First-principles data

r2SCAN with half a core hole run on amorphous In-Ga-O with In:Ga = 1:5, O atom (neighbours Ga at 1.80 Å (which has 4 O), Ga at 1.83 Å (4 O), Ga at 2.00 Å (5 O)), pristine, quenched model 7, 1 eV broadening, energies calibrated against the measured ZnO peak (remark: such values missed their lab check; a learned potential made the glass) finished: O K-edge onset energy (σ = 0.25 Mb) = 533.01 eV, intensity-weighted mean energy of the O K-edge absorption (528–548 eV) = 539.59 eV, X-ray absorption peak energy Ep (O K edge, 1st of 2 peaks) = 536.1 eV, photon energy of O K-edge absorption peak 2 of 2 = 539.3 eV
LAK with a full core hole on r2SCAN geometries run on a-Ga2O3, O atom (neighbours Ga at 1.87 Å (which has 4 O), Ga at 1.91 Å (3 O), Ga at 1.95 Å (5 O); 3.55 Å from the defect) at an O vacancy (charge 0; the missing O was bonded to 4 Ga; nearest metals Ga at 2.0 Å, Ga at 2.1 Å, Ga at 2.3 Å, Ga at 2.3 Å and Ga at 3.1 Å), broadened by 1 eV, energy scale aligned to the experimental peak of ZnO (remark: such values missed their lab check; a learned potential made the glass) finished: O K-edge onset energy (σ = 0.25 Mb) = 531.91 eV, intensity-weighted mean energy of the O K-edge absorption (528–548 eV) = 538.75 eV, X-ray absorption peak energy Ep (O K edge, 1st of 2 peaks) = 535.4 eV, photon energy of O K-edge absorption peak 2 of 2 = 539.7 eV